First-principles data

Formula  Space group  System  Functional  IP [eV]
PdTl2Br2Cl4(100) surface  I4/mmm, #139  10.4 Å thick film  vdW-DF-C09  6.86